gas-phase reaction GeH4 + HF → GeH3F + H2; PBE0-D3(BJ); reaction enthalpy at 298 K -30.4 kJ/mol; reaction entropy at 298 K and 1 bar -8 J/(mol K)
perovskite-type SrTiO₃, (001) film clamped to the lattice of SrNbO3, space group Ima2, pseudocubic axes a ≤ b, single domain at 0 K and fixed strain; DFT (LDA) (remark: the same calculation in r2SCAN+rVV10 missed its lab check; the cell is polar, so this may be a frozen ferroelectric's response; omits the quantum motion that keeps real SrTiO3 non-polar); mean static permittivity 52.1; static permittivity normal to the film 58.3; static permittivity along a 49.0; static permittivity along b 49.0; static permittivity along c 58.3
gaseous MoO2I2, name: diiododioxomolybdenum; binary-encounter-Bethe (BEB) theory on Hartree-Fock orbitals with an ωB97M-V threshold (remark: not checked against measurements; Hartree-Fock's electronic state may differ from DFT's); total electron-impact ionization cross section at 70 eV 15.1 Å²; total electron-impact ionization cross section at 100 eV 14.5 Å²; total electron-impact ionization cross section at 200 eV 11.4 Å²; total electron-impact ionization cross section at 500 eV 6.67 Å²; total electron-impact ionization cross section at 1000 eV 4.05 Å²
IGZO [#10], iridium at the gallium position, Ga and Zn ordered in rows, charge +2, atom: Zn with 5 O at 1.94 to 2.29 Å, 3.4 Å from the defect; PBEsol ΔSCF on r²SCAN geometries (remark: such values missed their lab check, which had only other elements); core-level Zn 2p binding-energy shift (relative to the perfect crystal) 0.86 eV
free-standing (010) slab of monoclinic (P21/c) ZrO₂ with 6 cation layers, adsorbate density 1 H₂O/27 Å² on each face; r²SCAN+rVV10 (remark: not checked against measurements); energy relative to the bulk monoclinic (P21/c) phase and free H2O at 0 K 210.8 meV per cation
Si(100)-(2×1), with one F on each dimer atom, one impact of a neutral 25 eV Ar atom, incident along the normal, on a line that passes 1.28 Å from F 1.5 Å above the top and 1.26 Å from Si at the top, slab at 0 K, depths below the host's highest atom, negative above it; r²SCAN molecular dynamics (remark: one trajectory, not a mean); gain in potential energy (at 1.2 fs) -0.01 eV; gain in potential energy (at 7.1 fs) 0.10 eV; gain in potential energy (at 13.1 fs) 1.08 eV; gain in potential energy (at 19.3 fs) 4.13 eV; gain in potential energy (at 20.6 fs) 4.51 eV; gain in potential energy (at 26.2 fs) 3.28 eV
[Mn(H₂O)₆]³⁺(aq) + F⁻(aq) ⇌ [MnF(H₂O)₅]²⁺(aq) + H₂O; LC-ωPBE-D3(BJ)/SMD//B3LYP-D4 with no outer waters (remark: the same calculation in ωB97M-V/SMD missed its lab check; the method's mean absolute error on like measurements is 8.8 log units); log10 of the binding constant at 25 °C 28.6
Al2O3 on Si(001), mean line of the regular Al atoms inside the amorphous Al2O3 in a stack; HSE06 ΔSCF (remark: one small model of the interface); core-level Al 2p binding energy (from the valence band maximum of Si, calibrated to one measured line) 74.80 eV
clean Si0.25Ge0.75(001)-2×1, strained to the lattice of Si (−3.0%), reaction SiH2Cl2(g) → SiHCl2* + H* (dissociative adsorption) at the two atoms of one dimer (bare Si and bare Si), 2.36 nm² cell; transition-state theory on rev-vdW-DF2//r²SCAN+rVV10 (remark: r2SCAN+rVV10 missed its lab check on barriers; one random arrangement of the alloy); log10 of the rate of crossing the barrier in s⁻¹ (from the gas at 1 Torr, per free site, 300 °C) 1.3; log10 of the rate of crossing the barrier in s⁻¹ (from the gas at 1 Torr, per free site, 400 °C) 1.3; log10 of the rate of crossing the barrier in s⁻¹ (from the gas at 1 Torr, per free site, 500 °C) 1.3; log10 of the rate constant of crossing the barrier in s⁻¹ (from the adsorbed state, 300 °C) 9.9; log10 of the rate constant of crossing the barrier in s⁻¹ (from the adsorbed state, 400 °C) 10.2; log10 of the rate constant of crossing the barrier in s⁻¹ (from the adsorbed state, 500 °C) 10.4
freestanding HfO₂ membrane with (100) faces and 8 cation layers, derived from the tetragonal P42/nmc polymorph, 1 O removed from each face of the 37 Å² slab cell with 2 F added for each one, indexed using cell edges of 3.6, 3.6 and 5.2 Å; r²SCAN+rVV10 (remark: not checked against measurements; it may have no barrier to the lower form; only metastable; the k-mesh can miss a band edge); electron affinity (from the bulk band edge, face with the higher vacuum level) 4.10 eV; electron affinity (from the bulk band edge, face with the lower vacuum level) 3.47 eV
amorphous multicomponent oxide with In, Ga and Zn cations in a mole ratio of 1:1:4, O atom (neighbours Zn at 2.05 Å (which has 4 O), In at 2.06 Å (5 O), In at 2.12 Å (6 O), In at 2.16 Å (6 O)), undefected host, quenched structure no. 4, broadening width 1 eV, energies corrected to reproduce the experimental peak in ZnO; r²SCAN with a full core hole (remark: not checked against measurements; a learned potential made the glass); peak cross-section of the O K-edge absorption (1st of 3 peaks) 0.98 Mb; peak cross-section of the O K-edge absorption (2nd of 3 peaks) 0.81 Mb; peak cross-section of the O K-edge absorption (3rd of 3 peaks) 0.49 Mb
gaseous SiH2(OiPr), name: dihydrido(isopropoxo)silicon; r²SCAN-D4//ωB97X-D3(BJ) (remark: not checked against measurements); vertical ionization energy 7.88 eV; adiabatic ionization energy 6.92 eV; vertical electron affinity 0.41 eV; adiabatic electron affinity 1.15 eV; anion vertical detachment energy 1.84 eV
the Rh adatom on Si-terminated B20 RhSi(110), ideal cut, lowest-energy termination; DFT-r2SCAN (remark: not checked against measurements; uses lower magnetic states in which it wasn't relaxed); effective formation energy (against the bulk, stoichiometric crystal at 300 °C) 1.16 eV
gas-phase dissociative ionization e⁻ + Cu(acac)(NH3) → Cu(NH3) + acac⁺ (rearranged) + 2 e⁻, acac: acetylacetonato; ωB97M-V//ωB97X-D3(BJ) (remark: not checked against measurements); thermochemical threshold energy at 0 K 12.33 eV
pair of neutral N and Pt atoms in vacuum, lowest-lying state found, measured from the free-atom dissociation limit; scalar-relativistic r²SCAN (remark: not checked against measurements; lacks spin-orbit coupling, which matters here); interaction energy (1.4 Å apart) -0.965 eV; interaction energy (1.5 Å apart) -3.099 eV
C-doped SiGe (F-43m, 7.3×10²⁰ cm⁻³, 3.12% of Si sites substituted), ordered alloy supercell, periodic charge-neutral doping, pristine r2SCAN lattice constants, SOC not included; HSE06 on r²SCAN geometries (remark: not checked against measurements); energy of the conduction valley at L relative to the band edge (undoped host) 0.427 eV; change on doping in the energy of the conduction valley at L relative to the band edge -0.065 eV